First-principles data

Cu (Fm-3m), randomly placed In atoms on Cu sites, 25.0 per 100 lattice sites by PBEsol (remark: the lattice partly rebuilt itself on relaxing; a cell changed shape, which a film might not allow) => typical In–In nearest-neighbor distance 2.96 angstrom, typical interatomic distance from indium to the closest copper atom 2.60 angstrom, typical Cu–Cu nearest-neighbor distance 2.45 angstrom
β-Si3N4(0001) with 6.0 NH2 and 6.0 NH per nm², band of the wag of NH2 bonded to two Si (mixed with the twist of NH2 bonded to two Si; one mode per cell) at the reacting site before the step N-MoCl4* + NH3 → N-MoCl3(NH2)* + HCl (earlier: MoCl5 binds at N-H and loses Cl as HCl; one surface proton had also moved), 1.5 nm² cell by PBEsol (remark: such values missed their lab check in r2SCAN+rVV10) => ω_harm 1247 1/cm
Mg on Ga's site with added H near the interface of pseudomorphic Al0.25Ga0.75N on GaN(0001), 3.7 Å into the GaN from interface 1, the Ga face, (0001), of GaN against Al0.25Ga0.75N by r²SCAN (remark: one site in one model; shallow levels aren't counted) => stable charge state across the GaN band gap 0.00 e
homogeneous gas-phase protolytic reaction between MoH2Cl2 and H2 producing MoH3Cl and HCl by ωB97M-V//ωB97X-D3(BJ) (remark: this method missed its lab check on transition metals' reaction enthalpies) => reaction enthalpy ΔHr (298 K) 136.7 kJ mol⁻¹, ΔG of reaction at 100 °C and 1 bar 130.6 kJ mol⁻¹, ΔG of reaction at 200 °C and 1 bar 129.1 kJ mol⁻¹, ΔG of reaction at 300 °C and 1 bar 127.7 kJ mol⁻¹, ΔG of reaction at 400 °C and 1 bar 126.3 kJ mol⁻¹
gaseous iPrCp, name: isopropylcyclopentadienyl radical by G0W0@ωB97X-D3(BJ)//ωB97X-D3(BJ) (remark: not checked against measurements) => binding energy of occupied level 1 counted down from the HOMO, degenerate levels counted once 8.2 eV, binding energy of occupied level 2 counted down from the HOMO, degenerate levels counted once 8.3 eV, binding energy of occupied level 3 counted down from the HOMO, degenerate levels counted once 11.7 eV, binding energy of occupied level 4 counted down from the HOMO, degenerate levels counted once 11.9 eV, binding energy of occupied level 5 counted down from the HOMO, degenerate levels counted once 12.0 eV, binding energy of occupied level 6 counted down from the HOMO, degenerate levels counted once 12.2 eV
Si3N4 on polar GaN surfaces, N atom (bonded to 1 H at 1.02 Å and 3 Ga at 1.92 to 1.95 Å; 3.2 Å from the defect's centre; 1.0 Å into the GaN from the interface at the N face (000-1) of GaN) at a Si dangling bond (backed by three N) with added OH (charge 0; 1.4 Å into the amorphous Si3N4 from the interface at the N face (000-1) of GaN) in a stack by PBEsol ΔSCF on HSE06 geometries (remark: atoms' shifts narrowly missed their lab check; one small model of the interface) => ΔEB(N 1s) with respect to the mean EB inside the GaN without the defect 0.68 eV, N 1s binding energy shift due to initial-state effects, relative to the line averaged over the GaN interior before the defect is introduced 0.09 eV, screening part of ΔBE(N 1s) vs. avg. BE inside defect-free GaN 0.59 eV
cubic SrTiO3 (Pm-3m) with Zr on 12.5% of the Ti sites (2.1×10²¹ cm⁻³), periodic array of neutral dopants, at the undoped r2SCAN lattice, no spin-orbit coupling by LAK on r²SCAN geometries (remark: not checked against measurements; forms that distort the whole host were lower) => number of mobile carriers per dopant in the bands of the host 0.00
AlN(10-10), with one NH2 on each top Al and one H on each top N, band of the antisymmetric Al-N stretch of NH bonded to three Al (one mode per cell) at the reacting site after the step N-H* + HfCl4 → N-HfCl3* + HCl, 0.9 nm² cell by PBEsol (remark: the product may have lower forms; less sure, as it couples to atoms that were held) => ω_harm 687 1/cm
zincblende gallium(III) antimonide, antimony antisite on the gallium site (SbGa), charge +2, atom: Sb with 4 Sb at 2.85 Å, part of the defect by r²SCAN ΔSCF (remark: such values missed their lab check, which had only other elements; one k-point can split like atoms by about 0.3 eV; less sure, as charge may have moved towards the hole) => ΔBE(Sb 3d) vs. defect-free bulk 1.58 eV, ΔEB(Sb 3d) due to final-state effects (vs. the pristine host) -0.14 eV
CuAu-I ordered InGaAs2, silver substituting for gallium (AgGa), In and Ga in alternate (001) planes (the real alloy is mostly random), charge 0 by r²SCAN (remark: such values missed their lab check, which had only other elements; the ground state's spin is unsure; one k-point can split like atoms by about 0.3 eV) => initial-state In 3d core-level binding energy shift relative to the pristine crystal, averaged over 2 atoms at 4.1 Å from the defect center (lower value of 2 inequivalent site types at that distance) -0.08 eV, initial-state In 3d core-level binding energy shift relative to the pristine crystal, averaged over 4 atoms at 4.1 Å from the defect center (higher value of 2 inequivalent site types at that distance) -0.01 eV, mean initial-state In 3d binding energy shift of 2 atoms at 4.2 Å from the defect centre, relative to the pristine crystal -0.09 eV, initial-state Ga 2p BE shift vs. pristine bulk (one atom, 4.2 Å from defect center) -0.19 eV, mean initial-state Ga 2p binding energy shift of 3 atoms at 4.3 Å from the defect centre, relative to the pristine crystal -0.24 eV
gaseous RhMeCl2, name: dichloro(methyl)rhodium by G0W0@ωB97X-D3(BJ)//ωB97X-D3(BJ) (remark: not checked against measurements; a ground state's spin is unsure) => binding energy of occupied level 13 counted down from the HOMO, degenerate levels counted once 12.9 eV, binding energy of occupied level 14 counted down from the HOMO, degenerate levels counted once 13.6 eV, binding energy of occupied level 15 counted down from the HOMO, degenerate levels counted once 13.7 eV, binding energy of occupied level 16 counted down from the HOMO, degenerate levels counted once 14.3 eV, binding energy of occupied level 17 counted down from the HOMO, degenerate levels counted once 14.8 eV, binding energy of occupied level 18 counted down from the HOMO, degenerate levels counted once 15.5 eV
amorphous In-Zn oxide (In:Zn = 1:3), defect-free by HSE06 on r²SCAN geometries (remark: such values missed their lab check; a learned potential made the glass) => maximum mean magnitude of the ⁶⁷Zn nuclear quadrupole coupling constant C_Q over 7 quenched samples 22.0 MHz, 1σ inter-sample scatter of the mean ⁶⁷Zn NQCC magnitude, C_Q, over 7 quenched models 0.9 MHz
cubic strontium titanium oxide (Pm-3m), gold substituting for titanium (AuTi) by G0W0@r²SCAN + r²SCAN relaxation energies (remark: spin-orbit coupling matters here, and is left out; less sure for a partly filled d or f shell; a charge may not be stable; the host's gap is unsure; not converged with the cell's size; not checked against measurements) => (1−/0) CTL above the VBM 1.73 eV
HfF4(100) with one added HfF4 unit, reaction HfI* + F* + HI(g) → HfI2* + HF(g) at the added Hf atom (originally bonded to 6 F), 1.52 nm² cell by ωB97M-V//r²SCAN+rVV10 (remark: not checked against measurements) => ligand uptake energy (negative = exothermic) 0.39 eV
Si0.5Ge0.5(100)(2×1) with two F per dimer (one on each atom), etch step F2(g) → F (on a further Si and a further Ge) + F (on a further Si), with the surface's Si-Ge parted (the first reaction of F2 near the Si-Ge dimer bond of (*GeF)(*Si)2SiF), near the site: one Ge that starts bonded to F at 1.75, Si at 2.40, Si at 2.47 and Ge at 2.44 Å, 1.22 nm² cell by r²SCAN+rVV10 (remark: one random arrangement of the alloy) => TS bond distance of the F–F bond cleaved in the reaction 1.45 angstrom
gaseous TiCpCl, name: chloro(cyclopentadienyl)titanium by binary-encounter-Bethe (BEB) theory on G0W0 levels//ωB97X-D3(BJ) (remark: not checked against measurements) => total EI cross section (50 eV) 18.5 Å², total EI cross section (70 eV) 19.4 Å², total EI cross section (100 eV) 18.7 Å², total EI cross section (200 eV) 14.8 Å², total EI cross section (500 eV) 8.65 Å², total EI cross section (1000 eV) 5.24 Å²
polar Pca2₁ phase of ZrO2 with 6.25 cat.% Y and H on 3.12% of anion sites, stress-free, one quasi-random Zr30Y2O62H2 cell, single domain, axis 1 the long one and 3 along the polarization as counted from fluorite by LDA (remark: not checked against measurements) => piezoelectric modulus d33 -3.5 pm/V, piezoelectric modulus d31 -0.1 pm/V, piezoelectric modulus d32 -3.0 pm/V, piezoelectric modulus d15 -1.4 pm/V, piezoelectric modulus d24 8.8 pm/V, d33,f (clamped film, along c) -4.60 pm/V
Si-H scission by HF (aq., SiH(SiH3)2-H cluster for Si), 1 further explicit water, etchant at 1 mol/L, direct path with no adduct by PBE0-D3(BJ)/SMD//B3LYP-D4 (remark: this method missed its lab check) => free energy of the pre-reaction complex with respect to the isolated reactants at 25 °C 27.2 kJ mol⁻¹, Gibbs energy of activation Δ‡G from separated reactants (silicon–fluorine bond formation, silicon–hydrogen bond cleavage and hydrogen transfer, T = 25 °C) 143.0 kJ mol⁻¹, Gibbs energy ΔG of the post-reactive complex relative to the reactants at infinite separation (25 °C) -20.4 kJ mol⁻¹
the reaction Ru(chd)(CO)3* → Ru(chd)(CO)2* + CO* on Al-terminated RuAl(100) precovered with 1.9 CH3CH(CH2)CH3 per nm², 1.61 nm² cell, chd: 1,3-cyclohexadiene by rev-vdW-DF2 (remark: this method missed its lab check on clean surfaces' barriers; DFT didn't follow the whole path) => activation energy from the adsorbed reactant 0.38 eV, transition-state energy relative to that on the clean surface, both referenced to the gas phase -0.18 eV
wurtzite zinc monoxide, lithium–copper complex (LiZn–CuZn), charge 0, spin 1, about Cs symmetry, nucleus: Zn with 4 O at 1.95 to 2.04 Å, 3.23 Å from the atom with the most spin, mean of 2 alike by PBEsol on HSE06 geometries => zinc-67 nuclear quadrupole coupling constant (NQCC) 10.4 MHz, N↑ − N↓ in the atom's Voronoi cell 0.010 electrons
a single Co adatom on two layers of pseudomorphic Pt on Ru(0001) by transition-state theory on r²SCAN+rVV10 (remark: not checked against measurements; the adatom is metastable, as it's lower once it enters or rearranges the surface; the added element's arrangement is assumed; only a scale, as the barrier is under 3 kT) => single-path hopping rate in the most favorable direction at 400 °C 1.5e+11 s⁻¹
one rhenium atom on an unsupported 1T-TiS2 monolayer with two sulfur vacancies, one on each side, at the closest possible distance by RPBE on r²SCAN+rVV10 geometries (remark: not checked against measurements; the empty opening is metastable; assumes that the spin changes freely; a lower state that displaces an atom of the sheet isn't counted) => barrier to cross the sheet from its most stable binding site 1.47 eV
argutite (germanium oxide), scandium substituting for germanium (ScGe), net spin 1 μB at charge 0 and 0 μB at charge -1 by HISS (remark: such barriers missed their lab check, and real ones can be far lower) => classical barrier to electron trapping by the defect in charge state 0, from configuration-coordinate curves 1.18 eV
sphalerite zinc monoselenide, lithium–lithium complex (LiZn–LiZn), charge 0, atom: Se with 1 Se at 2.45 Å, 1 Li at 2.52 Å and 2 Zn at 2.52 Å, 2.5 Å from the defect by r²SCAN => ground-state Bader charge of Se -0.50 e, Bader charge difference Δq of Se (defective minus pristine crystal) 0.30 e